{"formula": "Li4I3Cl", "sg": "Pm-3m", "xc": "DFT (PBE)", "remark": "doubtful: the cell and its end members may not have kept one structure", "ΔE_mix vs. Fm-3m LiCl and Fm-3m LiI [meV atom⁻¹]": 49.80}